Simulation summary

DFT-r2SCAN gives the (11-3) surface of Sr2GdMoO6 in P21/c a γ_surf of 0.99 J/m².